We ran DFT-r2SCAN on Nb (Im-3m) and found that its elastic stiffness constant C11 is 253 GPa, its elastic stiffness constant C12 is 138 GPa and its elastic stiffness constant C44 is 12.1 GPa. When it is measured, the C11 is 245 GPa (single crystal, 298 K), the C12 is 138.7 GPa (single crystal, 300 K) and the C44 is 28.7 GPa (bcc, single crystal, adiabatic). When La2FeGeO6 (P-1, No. 2) is calculated with r2SCAN+U, the nearest-neighbour bond length d(Ge–O) is 1.89 Å, the nearest-neighbour bond length d(Fe–O) is 2.04 Å and the nearest-neighbour bond length d(La–O) is 2.40 Å. When AlTi4Se8 (F-43m, No. 216) is calculated with DFT-r2SCAN, the D_calc is 4.89 g/cc. We ran DFT-r2SCAN on SrEuAg2Te2F2 (P4mm, No. 99) and found that its Te 5s PDOS per atom integrated over occupied states is 1.8, its band center ε_5s − E_VBM of occupied Te states is -12.29 eV, its Te 5p PDOS per atom integrated over occupied states is 4.9, its band center ε_5p − E_VBM of occupied Te states is -3.61 eV, its F 2p PDOS per atom integrated over occupied states is 5.7 and its band center ε_2p − E_VBM of occupied F states is -7.23 eV. When BaCuZn2 (R3m, No. 160) is calculated with DFT-r2SCAN, the spectral extent of optical hyperbolicity is 0.00 eV and the interband ε_2 averaged over 800–2500 nm is 24. When SrYPd4In2 (P-6m2, No. 187) is calculated with DFT-r2SCAN, the plasma energy is 5.14 eV, the √⟨v_F²⟩ is 6.43 ×10⁵ m/s, the ρλ is 12.9 ×10⁻¹⁶ Ω m², the ω_p,min is 3.37 eV, the maximum plasma energy ħω_p is 5.82 eV and the product of resistivity and electron mean free path along the most favourable axis is 10.2 ×10⁻¹⁶ Ω m². We ran r2SCAN+rVV10 on Y6Bi5Sb (C2/m, No. 12) and found that its real part of the dielectric function at 633 nm is 9.5 and its ε_2 at 633 nm is 13. We ran DFT-r2SCAN on Ta4GaSiC2 (P-6m2) and found that its plasma energy is 4.31 eV, its √⟨v_F²⟩ is 5.52 ×10⁵ m/s, its ρλ is 16.0 ×10⁻¹⁶ Ω m², its ω_p,min is 2.89 eV, its maximum plasma energy ħω_p is 4.87 eV and its product of resistivity and electron mean free path along the most favourable axis is 12.6 ×10⁻¹⁶ Ω m². We ran DFT-r2SCAN on Zr3CoIr (C2/m, No. 12) and found that its electronic DOS at the Fermi energy is 0.86 per eV per atom. When FrCuS (Cmcm) is calculated with r2SCAN+rVV10, the energy separation between the two highest valence bands is 0.23 eV. When BiIn2AlS6 (C2/c, No. 15) is calculated with r2SCAN+rVV10 shifted to the HSE06 gap, the computed blueshift of the absorption onset from the bandgap is 0.65 eV, the optical absorption edge at 10 μm⁻¹ (direct transitions only) is 3.04 eV, the coefficient of direct absorption for 589 nm light is 0.00 per μm and the η_max of an ideal 0.5 μm thick solar cell (direct transitions only) is 6.7 %. When Y5Sc4In4 (I4/m) is calculated with DFT-r2SCAN, the unscreened Drude ħω_p is 1.70 eV, the minimum unscreened ħω_p over polarizations is 1.54 eV, the lowest plasmon energy ħω_pl is 12.43 eV, the LSPR quality factor −ε′/ε″ (λ = 633 nm) is 0.35, the solar absorptivity of the opaque material is 44 % and the VLT (10 nm film) is 35 %. We ran DFT-HSE06 on PtU2S4 (Fdd2, No. 43) and found that its computed smallest direct gap is 1.49 eV. We ran DFT-r2SCAN on ScHf3Cu2 (P4mm, No. 99) and found that its nearest-neighbour bond length d(Hf–Cu) is 2.81 Å and its nearest-neighbour bond length d(Sc–Cu) is 2.86 Å. When V2CoRh6 (Fmmm, No. 69) is calculated with DFT-r2SCAN, the V/N is 13.3 Å3/atom. When BiMg2ZrO6 (R3, No. 146) is calculated with DFT-r2SCAN, the nearest-neighbour bond length d(Mg–O) is 2.04 Å, the nearest-neighbour bond length d(Zr–O) is 2.05 Å and the nearest-neighbour bond length d(Bi–O) is 2.20 Å. When CdInICl2 (P2_1/m, No. 11) is calculated with r2SCAN+rVV10, the m_e* is 0.86 mₑ. When Pb2HgSnBr8 (P2/m, No. 10) is calculated with r2SCAN+rVV10, the Pb 6s PDOS per atom integrated over occupied states is 2.0, the band center ε_6s − E_VBM of occupied Pb states is -7.05 eV, the Pb 6p PDOS per atom integrated over occupied states is 1.4, the Hg 5d PDOS per atom integrated over occupied states is 10, the band center ε_5d − E_VBM of occupied Hg states is -6.37 eV and the Sn 5s PDOS per atom integrated over occupied states is 2.0. When Y2Fe3Co (R-3m, No. 166) is calculated with DFT-r2SCAN, the electronic DOS at the Fermi energy is 0.29 per eV per atom. When Y2ScAs3 (I4/mmm) is calculated with DFT-r2SCAN, the shear modulus of elasticity is 57.5 GPa, the tensile modulus is 140 GPa, the Poisson's ratio is 0.22, the D_calc is 5.29 g/cc, the hydrostatic bulk modulus is 83.3 GPa and the elastic anisotropy index Aᵁ is 0.42. When KNb4O5F (P4/mmm, No. 123) is calculated with DFT-r2SCAN, the ρλ along the worst axis is 189 ×10⁻¹⁶ Ω m². We ran DFT-r2SCAN on K2Cu3PdF12 (C2, No. 5) and found that its effective electron mass along a* is 5.7 mₑ, its electron m* (∥ b) is 9.0 mₑ and its electron effective mass along the c axis is 18 mₑ. When Pd5Au7 (C2/m) is calculated with DFT-r2SCAN, the average Bader volume of Pd is 15.4 Å³ and the average Bader volume of Au is 17.4 Å³. We ran DFT-HSE06 on C13H16ClNOS (P-1, No. 2) and found that its computed band-gap energy is 4.45 eV.